Computed values

[r²SCAN+D3(BJ)] 1T-SiTe2, substitutional selenium impurity at the silicon site, with 5.56% selenium: unit-cell parameter a = 3.792 Å, length of lattice vector c = 6.716 Å, average distance from the impurity site to the 6 nearest atoms = 2.850 Å, change in average atomic volume = 0.393 %
[r2SCAN] Ni2SrSi2 in #139: unit-cell parameter a = 4.049 Å, length of lattice vector c = 10.21 Å
[r2SCAN] FrAgF5 in C2/m: unit-cell parameter a = 11.23 Å, length of lattice vector b = 4.213 Å, length of lattice vector c = 7.017 Å, mass density = 5.439 g/cm^3, mean distance to the closest neighbouring atom = 2.133 Å, ∠(a, c) of the conventional cell = 128.4 deg
[r2SCAN] rock-salt SnSe in Fm-3m, Nb substituting for Sn, 6.25% Nb: unit-cell parameter a = 5.991 Å, average distance from the impurity site to the 6 nearest atoms = 2.822 Å, change in average atomic volume = -1.213 %